Computed values

molybdenum dibromide dioxide (Cc) by r2SCAN+D4 => modulus of rigidity 13 GPa, Young's modulus E 34 GPa
Cu19Sn16 (P1) by r2SCAN+rVV10 => E_f -0.01 eV atom⁻¹
LiAg23(PO4)8 (I-4) by r2SCANh => calculated band gap Eg 1.53 eV
In24Al7BiP32 (P-43m) by r2SCANh => E_f -0.44 eV atom⁻¹
Zr3Ir (I-42m) by r²SCAN => bulk modulus B 127 GPa
Zr3Ga2(221) surface (P4/mbm) by r²SCAN => specific surface energy 1.93 J/m2
Nb5Ga4 (P6_3/mcm) by r²SCAN => elongation of the Wulff polyhedron 1, flatness of the equilibrium crystal shape 1.02, percentage area of the main crystallographic form in the equilibrium habit 35 %, mean specific surface energy of the Wulff polyhedron 2.111 J/m2, 5 nm particle formation energy -0.149 eV atom⁻¹, Wulff shape sphericity Ψ 0.96
HfZr5N3 (Cmmm), interstitial Ne by r²SCAN => binding energy of an extra neon atom to the host lattice -4.79 eV, partial atomic volume of a single added Ne atom 6.2 Å^3, Δμ_tot of the cell upon incorporation of a single Ne atom 0.00 Bohr magnetons
Hf2Zr2N3(31-1) surface (C2/m) by r²SCAN => vacuum work function 2.85 eV
Hg2GeSiP4 (I-4) by HSE => calculated direct band gap 1.43 eV, calculated band gap including spin-orbit coupling 1.42 eV
magnesium orthovanadate (Cmce) by derived from HSE06, and from the study of self-trapping (r2SCAN, with the carrier's self-interaction removed), with any spin-orbit correction => calculated band gap (including any spin-orbit correction) minus the self-trapped electron level depth 3.23 eV
TbFe2GeN (Cmcm), (112) surface by r²SCAN => specific surface energy 1.39 J/m2